Calculations on Hf3Zr3CN5 (space group Cm) with PBE yield a density of states within about 0.4 eV of the Fermi energy of 0.261 states/eV per atom.